Computed values

At the Boltzmann equation in the hybrid HSE06, with Ta's mass set to 31 level, Li6TaSe4Br3 [R3] (temperature: 300, mass of: Ta, mass: 31.0) shows a HSE06 Boltzmann-transport mean phonon thermal conductivity at 300 K with mass substitution on one element of 2.83 W/(m·K), a lattice thermal conductivity along the most conductive direction at 300 K from the Boltzmann transport equation (HSE06, atomic mass of one element changed) of 2.86 W/(m·K), a lowest directional κL at 300 K from the HSE06 phonon Boltzmann transport equation with one element's mass modified of 2.76 W/(m·K), a phonon thermal conductivity anisotropy (highest/lowest direction) at 300 K from the Boltzmann equation in HSE06, with mass substitution on one element of 1.04, an average isotopically pure lattice thermal conductivity at 300 K (BTE, HSE06, atomic mass of one element changed) of 2.87 W/(m·K) and a mean relative phonon linewidth at 300 K (BTE, HSE06, one element's mass changed) of 3.02 %. At the Boltzmann equation in the hybrid HSE06, with O's mass set to 64 level, delafossite CuRhO₂ (temperature: 300, mass of: O, mass: 64.0) shows a HSE06 Boltzmann-transport mean phonon thermal conductivity at 300 K with mass substitution on one element of 52.58 W/(m·K), a lattice thermal conductivity along the most conductive direction at 300 K from the Boltzmann transport equation (HSE06, atomic mass of one element changed) of 55.23 W/(m·K), a lowest directional κL at 300 K from the HSE06 phonon Boltzmann transport equation with one element's mass modified of 47.30 W/(m·K), a phonon thermal conductivity anisotropy (highest/lowest direction) at 300 K from the Boltzmann equation in HSE06, with mass substitution on one element of 1.17, an average isotopically pure lattice thermal conductivity at 300 K (BTE, HSE06, atomic mass of one element changed) of 53.53 W/(m·K) and a mean relative phonon linewidth at 300 K (BTE, HSE06, one element's mass changed) of 0.40 %.